Simulation summary

The etch step (*Ge)2(*GeBr)GeBr + H2O(g) → (*Ge)2(*GeBr)Ge(OH) + HBr(g) (H2O replacing Br) on bromine-passivated Ge(100)-2×1 surface with one bromine atom on each dimer atom (1.28 nm² supercell) was studied in HSE06-D3(BJ)//r2SCAN+rVV10 with a CCSD(T) cluster correction (remark: not checked against measurements), where its adsorption energy before reaction (negative if bound) equals -0.42 eV, its reaction energy (from the separated reactants to the separated products) equals 0.76 eV, its reaction energy (from the separated reactants to the adsorbed products, before desorption) equals 0.50 eV and its desorption energy of the gaseous product equals 0.27 eV.
Within r2SCAN+rVV10, the reaction Si-N-H* + WF6 → Si-N-WF5* + HF (next cycle's ligand exchange; following N-H* + SiCl4 → N-SiCl3* + HCl and then N-SiCl3* + NH3 → N-SiCl2(NH2)* + HCl and then N-SiCl2(NH2)* + NH3 → N-SiCl(NH2)2* + HCl and then N-SiCl(NH2)2* + NH3 → N-Si(NH2)3* + HCl; the grafted Si is bonded to one NH of the surface) on β-Si₃N₄(0001) surface with 6.0 NH₂/nm² and 6.0 NH/nm² (1.50 nm² surface cell) (remark: not checked against measurements) is found to have an adsorption energy before reaction (negative if bound) of -1.21 eV, a reaction energy (from the separated reactants to the separated products) of 0.03 eV, a reaction energy (from the separated reactants to the adsorbed products, before desorption) of -0.50 eV and a desorption energy of the gaseous product of 0.52 eV.
The reaction Ge-O-H* + SiH(NMe2)3 → Ge-O-SiH(NMe2)2* + HNMe2 (next cycle's ligand exchange; following O-H* + GeCl4 → O-GeCl3* + HCl and then O-GeCl3* + H2O → O-GeCl2(OH)* + HCl and then O-GeCl2(OH)* + H2O → O-GeCl(OH)2* + HCl and then O-GeCl(OH)2* + H2O → O-Ge(OH)3* + HCl; the grafted Ge is bonded to one O of the surface) on hydroxylated α-cristobalite SiO₂(101) (single silanols, 4.9 OH/nm²) (1.63 nm² surface cell) was studied in RPBE//r2SCAN+rVV10 (remark: not checked against measurements), where its adsorption energy before reaction (negative if bound) equals 0.26 eV, its reaction energy (from the separated reactants to the separated products) equals -0.51 eV, its reaction energy (from the separated reactants to the separated products, at the best site found) equals -0.49 eV, its reaction energy (from the separated reactants to the adsorbed products, before desorption) equals -0.24 eV and its desorption energy of the gaseous product equals -0.28 eV.
Within HSE06-D3(BJ)//r2SCAN+rVV10, the etch step CF3I(g) → CF3 (on 1 O) + I (on 1 Al), with the surface's O-Al and O-Al formed, and O-Al parted (CF3I breaking its C-I bond) on bare amorphous Al2O3 (1.11 nm² cell) (remark: not checked against measurements; one patch of a glass that a learned potential made) is found to have an adsorption energy before reaction (negative if bound) of -0.60 eV and a reaction energy (from the separated reactants to the product) of -1.94 eV.
Within RPBE//r2SCAN+rVV10, the reaction AlCl3 → AlCl2* + Cl* (dissociative adsorption) on clean Co(0001) (surface cell area 0.84 nm²) (remark: not checked against measurements) is found to have an adsorption energy before reaction (negative if bound) of -0.58 eV and a reaction energy (from the separated reactants to the product, at the best site found) of -0.65 eV.
The reaction O-H* + AlMe3 → O-AlMe2* + CH4 (first ligand exchange) on hydroxylated wurtzite ZnO (10-10) with terminal OH, bridging OH and H₂O densities of 3.0, 3.0 and 3.0 nm⁻² respectively (surface cell area 1.34 nm²) was studied in HSE06-D3(BJ)//r2SCAN+rVV10 (remark: not checked against measurements), where its adsorption energy before reaction (negative if bound) equals -1.57 eV, its reaction energy (from the separated reactants to the separated products) equals -3.08 eV, its reaction energy (from the separated reactants to the adsorbed products, before desorption) equals -3.31 eV and its desorption energy of the gaseous product equals 0.22 eV.
The etch step PF3(g) → F (on 1 Ge) + PF2 (on 1 O) (PF3 breaking its P-F bond) on bare rutile GeO2(110) (1.07 nm² cell) was studied in rev-vdW-DF2//r2SCAN+rVV10 (remark: not checked against measurements; sensitive to the slab's thickness), where its adsorption energy before reaction (negative if bound) equals -0.53 eV and its reaction energy (from the separated reactants to the product) equals -1.21 eV.
The reaction Ge2H6(g) → GeH3* + GeH3* (dissociative adsorption; the two halves go to facing atoms of two dimer rows) at whichever two nearby dimer atoms give the lowest path (bare Si and bare Si) on clean Si(001)-2x1 with its in-plane lattice constant changed by +1.5% (surface cell area 2.44 nm²) was studied in r2SCAN+rVV10 (remark: not checked against measurements), where its adsorption energy before reaction (negative if bound) equals -0.72 eV.